| Compound | Symmetry | System | Method | Remark | Result |
|---|---|---|---|---|---|
| gaseous TiHF2 | - | name: difluorohydridotitanium | ωB97X-D3(BJ) | - | zero point energy (ZPE) 0.253 eV |
| a-HfO2 (6.7 OH/nm²) | - | reaction OH* + AcOH → OAc* + H2O (AcOH = acetic acid), 1.19 nm² supercell, gas pressure 10 Pa | transition-state theory on rev-vdW-DF2//r2SCAN+rVV10 | not checked against measurements; one patch of a glass that a learned potential made; with estimated vibrations | Ea,des of the gaseous product at 250 °C (Arrhenius) 0.32 eV; log10 k in s⁻¹ for the product desorption step at 250 °C 12.8 |
| O adatom on free-standing monolayer 2H-MoSe2 | - | - | HSE06 | the same atoms are lower as another defect; such sites, shapes and spins missed their lab check | total spin magnetization for charge state 0 0.0 μ_B; nearest-neighbour O–Se distance in charge state 0 1.64 Å; h_O above the outer atomic plane (q = 0) 1.51 Å; Bader charge on O (q = 0) -0.99 e; total spin magnetization for charge state -1 1 μ_B; nearest-neighbour O–Se distance in charge state -1 1.64 Å |
| isolated neutral Ca–Hg atom pair | - | zero of energy at infinitely separated atoms, lowest electronic state obtained | scalar-relativistic Hartree-Fock | not checked against measurements | V(r = 0.3 Å) 9133.3 eV; V(r = 0.35 Å) 6146.3 eV; V(r = 0.4 Å) 4244.1 eV; V(r = 0.45 Å) 3004.7 eV; V(r = 0.5 Å) 2186.2 eV; V(r = 0.6 Å) 1238.4 eV |
| reaction Ti(N(CH3)2)2(NH2)* + H* → Ti(N(CH3)2)(NH2)* + HN(CH3)2* on N/Ti-terminated TiN(100) | - | - | rev-vdW-DF2 | this method puts whole depositions too far uphill | reaction energy at infinite separation of the adsorbed species 0.20 eV |
| aqueous cleavage of the Si-N bond of Si(OH)2-NH in the ring Si(OH)2NH(SiH2NH)3 (a cluster model of silicon nitride) by F⁻ | - | explicit solvation by 3 further H2O, 1 mol dm⁻³ etchant, by an associative mechanism | ωB97M-V/SMD//B3LYP-D4 | this method missed its lab check | Eel(TS3, Si–N breaking and H transfer) − Eel(separated reactants) 2.8 kJ mol⁻¹; electronic energy of the product complex relative to the isolated reactants -66.8 kJ mol⁻¹ |
| gaseous PtOBr2 | - | name: dibromooxoplatinum | B2GP-PLYP-D3(BJ)//ωB97X-D3(BJ) | not checked against measurements; a ground state's spin is unsure; lacks the spin-orbit correction | IP_vert 10.11 eV |
| F2 adsorbed on amorphous Al2O3 with 7.2 F per nm² | - | coverage 0.90 per nm², intact | r2SCAN+rVV10 | one small patch, and a learned potential made the glass; the surface is metastable, as it has a lower form; at best metastable, as a reacted form is lower in r2SCAN+rVV10 | net charge of the adsorbed species by Bader partitioning -0.11 e; adsorption-induced change in vacuum level, ΔE_vac -0.13 eV |
| ordered Hf0.5Zr0.5O2 | No. 7 | point defect Zn_Hf, polar orthorhombic phase, Hf and Zr in alternate (001) planes, charge -2, atom: Zr with 7 O at 1.98 to 2.27 Å, 3.5 Å from the defect | HSE06 ΔSCF on r2SCAN geometries | such values missed their lab check, which had only other elements | binding-energy shift of the Zr 3d photoemission peak from its position in the defect-free material -0.47 eV |
| the transition state of the gas-phase oxidative addition CuI + SiH2Cl2 → Cu(SiH2Cl)ClI | - | triplet path | ωB97X-D3(BJ) | - | magnitude of the imaginary wavenumber 72 cm^-1; r_Cu–Cl (extra reactant–reactant bond) 2.47 Å; Mayer bond order of the extra copper–chlorine bond connecting the two reactant fragments 0.32; net Hirshfeld charge on the first reactant moiety 0.25 e; net spin population on the first reactant fragment 0.97 |
| cyclo[CH(O)CH2CH2CHCHCH] adsorbed on Rh(111) | - | - | r2SCAN+rVV10//rev-vdW-DF2 | the same calculation in rev-vdW-DF2 missed its lab check; the slab's lower magnetic state isn't used | reaction energy to form it from the gases H2O, CH4 and H2 5.26 eV |
| the gas-phase reaction Ta(OH)5 → Ta(OH)4 + OH | - | - | a collision-limit estimate on PBE0-D3(BJ) | not checked against measurements | log10 k∞ (s⁻¹), upper bound, 200 °C -31.8; log10 k∞ (s⁻¹), upper bound, 300 °C -23.0; log10 k∞ (s⁻¹), upper bound, 400 °C -16.8 |
| amorphous In-Ga-Zn oxide (In:Ga:Zn = 1:3:2) | - | 11 O atoms (those within 4 Å of the defect) at interstitial H (charge -1; as H on metal; nearest metals Zn at 1.7 Å, Zn at 2.1 Å, Ga at 2.5 Å, In at 3.2 Å and Zn at 3.4 Å) | r2SCAN | not checked against measurements; a learned potential made the glass; usually not the lowest form at this charge; without the cell's charged background, about 0.2 eV higher per unit of positive charge | site-averaged initial-state O 1s CLBE shift relative to the same sites without the defect -0.08 eV |
| non-crystalline SiCN hydrogenated to 39 at.% H (cell formula Si36N22C28H54) | - | reaction Si-C + HBr → Si-Br + H-C of one molecule with one Si-C bond, 1.92 Å bond selected for a low-energy activated complex, first shell of 2 N and 2 C for the attacked Si, 1 H and 3 Si for the leaving C, Si–C–neighbor angles 93°, 102°, 146° | r2SCAN+rVV10 | this method missed its lab check on reaction energies; the glass is a bond-switching model | reaction energy relative to the gas-phase molecule and the pristine glass (negative = exothermic) -0.99 eV |
| Ta3N5 | No. 63 | point defect W_Ta, occupying 8f with 6 N neighbours at an average 2.09 Å | HSE06 | spin-orbit coupling matters here, and is left out; less sure for a partly filled d or f shell | (+1/0) CTL above the VBM 2.19 eV; (+1/0) CTL below the CBM 0.08 eV |
| rhombohedral LiNbO3 | No. 161 | point defect Mo_i | DD-RSH-CAM | a lower state may be missing; less sure for a partly filled d or f shell; the guest may have taken a host atom's site; this method missed its lab check | (+4/+3) CTL above the VBM 3.70 eV; (+4/+3) CTL below the CBM 2.59 eV |